crystal	symmetry	system	method	result
MnFePd6	P4/mmm	-	BLYP	density of states N(E) averaged over approximately E_F ± 0.2 eV 0.702 states/eV per atom; spin polarization ratio near the Fermi energy -20.95 %; maximum site-projected spin moment 4.034 μB
W3MoGeSi7	I4mm	+3% biaxial strain in the (110) plane, other dimensions held	SevenNet-0 (machine-learned potential)	strain energy 34.68 meV atom⁻¹; mean in-plane stress σ_∥ (positive = tensile) 12.29 GPa